{"formula": "monoclinic ZrO2", "sg": "P21/c", "case": "vanadium (V, which isn't a vacancy) on Zr's site, net spin 2 μB at charge -1 and 3 μB at charge -2", "xc": "DD-r2SCAN", "transition level above valence band (-1/-2) [eV]": 4.76, "transition level below conduction band (-1/-2) [eV]": 1.25}